DFT results

At the HSE06 level, a W dopant on a Hf site adjacent to interstitial H in ordered Hf0.5Zr0.5O2 (space group Pc, monoclinic) (polar orthorhombic phase, Hf and Zr in alternate (001) planes, charge -1, spin 1, about C1 symmetry, nucleus: H with 1 W at 1.70 Å and 1 Zr at 2.03 Å, part of the defect, 1.7 Å from the atom with the most spin) shows a weakest principal component of the ¹H hyperfine interaction of -14.9 MHz, a ¹H A-tensor principal component of second-largest magnitude of -42.2 MHz and a ¹H HFC A_zz (principal value of largest magnitude) of -48.7 MHz. At the HSE06 level, a Ga dopant on a Si site adjacent to interstitial H in 4H-SiC (space group P6_3mc, hexagonal) (4H polytype, charge -1, spin 1/2, on the quasi-cubic site of Si, about Cs symmetry, nucleus: H with 3 Si at 1.95 to 2.00 Å and 3 C at 2.07 to 2.11 Å, part of the defect and with the most spin) (remark: this charge is never the stable one) shows a weakest principal component of the ¹H hyperfine interaction of 1046 MHz, a ¹H A-tensor principal component of second-largest magnitude of 1047 MHz and a ¹H HFC A_zz (principal value of largest magnitude) of 1048 MHz.